First-principles data

compound & symmetry & functional & mean atomic volume [Å³ per atom] \\
\hline
Hf$_{4}$Pd$_{15}$Au & P4/mmm, No. 123 & r²SCAN & 16 \\
La$_{2}$CoIr$_{3}$As$_{4}$ & P$\bar{4}$m2, No. 115 & r²SCAN & 19 \\